First-principles data

## Y3Mg3Pt2Ga in P-62m
DFT (r2SCAN) results
states at the Fermi level per eV per atom of its element (Y 4d): 1.06
states at the Fermi level per eV per atom of its element (Pt 5d): 0.19
states at the Fermi level per eV per atom of its element (Ga 4s): 0.028
states at the Fermi level per eV per atom of its element (Ga 4p): 0.80

## ZrPd6Au in P4/mmm
DFT (r2SCAN) results
states at the Fermi level per eV per atom of its element (Zr 4d): 0.26
states at the Fermi level per eV per atom of its element (Pd 4d): 0.52
states at the Fermi level per eV per atom of its element (Au 5d): 0.16

## SrCoAl4 in Pmma
DFT (r2SCAN) results
states at the Fermi level per eV per atom of its element (Sr 4d): 0.29
states at the Fermi level per eV per atom of its element (Co 3d): 0.61
states at the Fermi level per eV per atom of its element (Al 3p): 0.26

## CoNi14Al in Amm2
DFT (r2SCAN) results
states at the Fermi level per eV per atom of its element (Co 3d): 1.11
states at the Fermi level per eV per atom of its element (Ni 3d): 1.05
states at the Fermi level per eV per atom of its element (Al 3p): 0.21

## Ti4Sb in Imma
DFT (r2SCAN) results
states at the Fermi level per eV per atom of its element (Ti 3d): 0.87
states at the Fermi level per eV per atom of its element (Sb 5s): 0.005
states at the Fermi level per eV per atom of its element (Sb 5p): 0.074

## RhPtCuGa in F-43m
DFT (r2SCAN) results
states at the Fermi level per eV per atom of its element (Rh 4d): 0.63
states at the Fermi level per eV per atom of its element (Pt 5d): 0.28
states at the Fermi level per eV per atom of its element (Cu 3d): 0.16
states at the Fermi level per eV per atom of its element (Ga 4s): 0.024
states at the Fermi level per eV per atom of its element (Ga 4p): 0.12

## LaNiRh2Ga4 in R-3m
DFT (r2SCAN) results
states at the Fermi level per eV per atom of its element (La 5d): 0.54
states at the Fermi level per eV per atom of its element (La 4f): 0.13
states at the Fermi level per eV per atom of its element (Ni 3d): 0.46
states at the Fermi level per eV per atom of its element (Rh 4d): 0.54
states at the Fermi level per eV per atom of its element (Ga 4s): 0.043
states at the Fermi level per eV per atom of its element (Ga 4p): 0.25

## Ti3CP in Cmcm
DFT (r2SCAN) results
states at the Fermi level per eV per atom of its element (Ti 3d): 0.67
states at the Fermi level per eV per atom of its element (C 2p): 0.057
states at the Fermi level per eV per atom of its element (P 3p): 0.046

## EuNiGe in P21/c
DFT (r2SCAN) results
states at the Fermi level per eV per atom of its element (Eu 5d): 0.26
states at the Fermi level per eV per atom of its element (Eu 4f): 0.78
states at the Fermi level per eV per atom of its element (Ni 3d): 0.30
states at the Fermi level per eV per atom of its element (Ge 4s): 0.020
states at the Fermi level per eV per atom of its element (Ge 4p): 0.27

## Y2Pt6Si in C2/m
DFT (r2SCAN) results
states at the Fermi level per eV per atom of its element (Y 4d): 0.28
states at the Fermi level per eV per atom of its element (Pt 5d): 0.22
states at the Fermi level per eV per atom of its element (Si 3p): 0.26

## CuAgGa2 in R3m
DFT (r2SCAN) results
states at the Fermi level per eV per atom of its element (Cu 3d): 0.11
states at the Fermi level per eV per atom of its element (Ag 4d): 0.063
states at the Fermi level per eV per atom of its element (Ga 4s): 0.12
states at the Fermi level per eV per atom of its element (Ga 4p): 0.31

## Ra3MnN3 in P63/m
r2SCAN+rVV10 results
states at the Fermi level per eV per atom of its element (Ra 6d): 0.097
states at the Fermi level per eV per atom of its element (Mn 3d): 0.80
states at the Fermi level per eV per atom of its element (N 2p): 0.23

## Mg4IrPt2 in R-3m
DFT (r2SCAN) results
states at the Fermi level per eV per atom of its element (Ir 5d): 0.47
states at the Fermi level per eV per atom of its element (Pt 5d): 0.085

## Mg6Co2In in Immm
DFT (r2SCAN) results
states at the Fermi level per eV per atom of its element (Co 3d): 0.68
states at the Fermi level per eV per atom of its element (In 5s): 0.045
states at the Fermi level per eV per atom of its element (In 5p): 0.59

## Sr2RhGa3 in P63/mmc
DFT (r2SCAN) results
states at the Fermi level per eV per atom of its element (Sr 4d): 0.35
states at the Fermi level per eV per atom of its element (Rh 4d): 0.42
states at the Fermi level per eV per atom of its element (Ga 4s): 0.035
states at the Fermi level per eV per atom of its element (Ga 4p): 0.43

## Sr2Pd3In6 in P-62m
DFT (r2SCAN) results
states at the Fermi level per eV per atom of its element (Sr 4d): 0.33
states at the Fermi level per eV per atom of its element (Pd 4d): 0.18
states at the Fermi level per eV per atom of its element (In 5s): 0.056
states at the Fermi level per eV per atom of its element (In 5p): 0.44